Computed values

ordered Cs0.5Rb0.25K0.25CdSb (C2/m), under 6 GPa pressure by DFT-r2SCAN (remark: doubtful: the cell's symmetry or starting geometry may have kept it from a lower structure) => ρ 6.241 g cm⁻³, mean nearest-neighbour distance 3.066 Å, shortest bond length from Cs to its first coordination sphere 3.687 Å, longest Cs–neighbour distance in the first coordination sphere 3.907 Å, relative change in volume ΔV/V0 -23.46 %
Cs3TaSe4 (I-42m) by GAM => volume 52.9 Å³ per atom
ordered SnTe0.25S1.75 (P3m1), biaxially strained by +1.5% in the (0001) plane by DFT (LDA) => electron band mass 0.34 m_e
BaCdAsF (P4/nmm) by PBEsol+D3(BJ) => calculated bandgap energy 0.89 eV